Simulation summary

Within GGA-PBEsol, AgGaOTe (R3m, #160) (pressure: 4 GPa) is found to have a near-Fermi-level density of states (DOS, window half-width ≈ 0.2 eV) of 0.320 states/eV per atom.
Ti<sub>2</sub>SiGeN<sub>4</sub>O<sub>2</sub> (P1, #1) (biaxially strained by -0.5% in the (001) plane) was studied in GGA-PBE, where its electron effective mass equals 3.12 m₀.